First-principles data

According to r²SCAN, strontium hafnium oxide [Pnma] has a density of 7.64 g/cm³, an energy above competing phases of -49 meV/atom and a cohesive energy of 6.99 eV/atom. In experiments on it, the density is 7.6 g/cm³ (orthorhombic perovskite).